DFT results

CrMn3P4 [Pm]
functional: DFT-r2SCAN
volume: 13.6 Å³/atom

Cs4CoO2Te [Cmmm]
functional: DFT-r2SCAN
volume: 44.0 Å³/atom